Simulation summary

BiInMoO<sub>6</sub> in P-31c by r2SCAN meta-GGA → shear modulus 56.2 GPa, Young's modulus 148 GPa, Poisson ratio 0.32, density 7.02 g/cm³, hydrostatic bulk modulus 124 GPa, universal anisotropy index 0.71
BaNi2Cu in R-3m by r2SCAN meta-GGA → shear modulus 28.3 GPa, Young's modulus 75.3 GPa, Poisson ratio 0.33, density 6.68 g/cm³, hydrostatic bulk modulus 70.5 GPa, universal anisotropy index 6.4
Ca<sub>3</sub>GaSi<sub>3</sub> in Imm2 by r2SCAN meta-GGA → shear modulus 42.5 GPa, Young's modulus 103 GPa, Poisson ratio 0.21, density 2.84 g/cm³, hydrostatic bulk modulus 57.7 GPa, universal anisotropy index 0.19
Nb<sub>2</sub>B in I4/mcm by r2SCAN meta-GGA → shear modulus 157 GPa, Young's modulus 383 GPa, Poisson ratio 0.22, density 7.92 g/cm³, hydrostatic bulk modulus 230 GPa, universal anisotropy index 0.13